Simulation summary

Si0.5Ge0.5(100)-(2×1), one H per dimer atom, with 0.8 HCl nm⁻² adsorbed, reaction HCl(g) → HCl(surface, split or whole), 1.23 nm² supercell / r²SCAN+rVV10 (remark: this method missed its lab check on metals; a rebuilt layer, which a real surface needn't reach; one random arrangement of the alloy) / average ΔE of reaction over the coverage range from zero to the present coverage: -0.99 eV
the aqueous conversion of [La(C2O4)(H2O)7]⁺ (capped square antiprismatic, singlet, ligand bound by 2 carboxyl O) to [La(C2O4)(H2O)6]⁺ (dodecahedral, singlet, ligand bound by 2 carboxyl O), balanced by liquid water; ligand, in any protonation state: oxalate / r²SCAN-D4/SMD//B3LYP-D4 with no outer waters (remark: not checked against measurements) / standard-state Gibbs free energy change (25 °C): 2.1 kJ/mol
gas-phase electron-impact dissociative ionization GaClBr2 + e⁻ → Br⁺ + GaClBr + 2e⁻ / CCSD(T)//ωB97X-D3(BJ) (remark: not checked against measurements) / thermochemical reaction threshold ΔE(0 K): 15.22 eV
OH-terminated amorphous SiO2 (4.1 OH nm⁻²), reaction O-H* + RuCpEt(CO)2 → O-Ru(C5H5)(CO)2* + C2H6 (RuCpEt(CO)2 = dicarbonyl(cyclopentadienyl)(ethyl)ruthenium) at a full inhibitor layer of (dimethylamino)trimethylsilane (bound by SiMe3(NMe2) + H* → SiC3H9* + C2H7N; 2.8 per nm²), surface cell area 1.45 nm² / r²SCAN+rVV10 (remark: not checked against measurements; from a constrained structure, not a true saddle; one patch of a glass that a learned potential made; the slab has a lower form) / ETS relative to the separated reactants: 3.28 eV / activation barrier from the adsorbed state: 3.88 eV / inhibitor-induced shift in transition-state energy (inhibited minus uninhibited surface, each at its best site): 3.16 eV
gas-phase dissociative ionization e⁻ + Ga(OMe)3 → Ga(OMe)2⁺ + OCH3 + 2 e⁻ / ωB97M-V//ωB97X-D3(BJ) (remark: not checked against measurements) / thermochemical reaction threshold ΔE(0 K): 11.04 eV
reaction RhH(CO)3(g) + e⁻ → Rh(CO)3⁻(g) + H(g) / CCSD(T)//ωB97X-D3(BJ) (remark: not checked against measurements) / thermochemical reaction threshold ΔE(0 K): 0.69 eV
intermetallic RhBe in Pm-3m, crystal structure from r2SCAN / DFT (r2SCAN) / G/A (ballistic) across (001): 1.35 ×10¹⁵ S/m² / G/A (ballistic) across (110): 1.37 ×10¹⁵ S/m² / G/A (ballistic) across (111): 1.39 ×10¹⁵ S/m²
gas-phase reaction Pt(PF3)2 → Pt(PF3) + PF3 / CCSD(T)//PBE0-D3(BJ) (remark: not checked against measurements) / BDE at 298 K: 172.4 kJ/mol
bare Ru(0001), (2,4-dimethylpentadienyl)(ethylcyclopentadienyl)ruthenium adsorbed on a full inhibitor layer of aniline (bound by aniline → C6H6N* + ½ H2; 1.9 per nm²), less one molecule per cell,, 1.57 nm² cell / optB88-vdW//r²SCAN+rVV10 (remark: not checked against measurements) / adsorption energy for molecular (undissociated) adsorption, negative if favorable: -1.13 eV
amorphous indium gallium oxide with an atomic In:Ga ratio of 1:1, O atom (bonded to 3 In and 1 Ga; 3.14 Å from the defect) at an O vacancy (charge +2; the missing O was bonded to 2 In and 1 Ga; nearest metals In at 2.2 Å, In at 2.2 Å, Ga at 2.3 Å, Ga at 3.5 Å and Ga at 3.5 Å) / DFT (r2SCAN) (remark: such values missed their lab check; a learned potential made the glass) / C_Q(¹⁷O): 3.22 MHz / asymmetry parameter of the nuclear quadrupole interaction: 0.38
a free-standing (111) film of 5 cation layers cut from polar orthorhombic (Pca21) HfO2, polar axis c, with 3 HCl taken up on each face per 45 Å² cell / r²SCAN+rVV10 (remark: not checked against measurements) / mean d(M–O_4c) at the P⁺ surface: 2.16 Å / ⟨q_Bader⟩ of O_4c at the positive polar surface: -1.34 e / average cation–OH bond length for 2-fold coordinated OH on the positive polar surface: 2.12 Å / mean q_Bader of OH bound to 2 cations (P+ surface): -0.69 e / average M–H2O bond length for H2O attached to 1 metal center at the P+ surface: 2.24 Å / average Bader charge qB of H2O attached to 1 cation on the positively polarised face: 0.02 e
gaseous Cu(hfac)2(PMe3), hfac: hexafluoroacetylacetonato / PBE0-D3(BJ) / molecular dipole moment: 6.64 D / ε_HOMO: -7.22 eV / calculated HOMO-LUMO separation: 4.32 eV / zero-point energy (ZPE): 654.3 kJ/mol / entropy at 298 K and standard pressure: 884 J/(mol K) / ω of the strongest IR band (harmonic): 1239 cm^-1
180° wall between polar domains on the (10-10) plane of wurtzite Al0.833Mg0.111Ta0.056N, inversion domain boundary of zigzag IDB* type, one randomly generated alloy arrangement with 216 sites / r²SCAN on r²SCAN+rVV10 geometries (remark: not checked against measurements) / DW energy: 218 mJ/m² / average barrier to domain-wall displacement by one step with the wall constrained to stay planar: 373 mJ/m²
silicon-rich a-SiN:H ([H] = 13 at.%, cell composition Si52N56H16), reaction Si-N + HF → Si-F + H-N of one molecule with one Si-N bond, for one 1.85 Å Si–N bond chosen for its low-energy transition state, attacked Si coordinated by 4 N, leaving N by 3 Si, Si–N–Si angles 110° and 131° to that bond / r²SCAN on r²SCAN+rVV10 geometries (remark: the same calculation in r2SCAN+rVV10 missed its lab check on reaction energies; the glass is a bond-switching model; the molecule splits at another bond first) / reaction energy ΔE referenced to the isolated molecule and the bare glass, negative if favorable: -1.54 eV
aqueous equilibrium [Cu(H2O)4]⁺ + SO4²⁻ ⇌ [Cu(SO4)(H2O)3]⁻ + H2O, ligand, in any protonation state: sulfate / PBE0-D3(BJ)/SMD//B3LYP-D4 with no outer waters (remark: the same calculation in ωB97M-V/SMD missed its lab check; the method's mean absolute error on like measurements is 8.8 log units) / binding constant expressed as log10 K at 25 °C: 7.5
Co in Fm-3m, interstitial C (C(i)) diffusion, FM spin configuration / PBEsol on rescaled RPBE geometries (remark: the same calculation in RPBE missed its lab check on diffusivities) / classical energy barrier to three-dimensional migration (no ZPE): 2.00 eV / 3D diffusion barrier with RPBE zero-point correction: 1.97 eV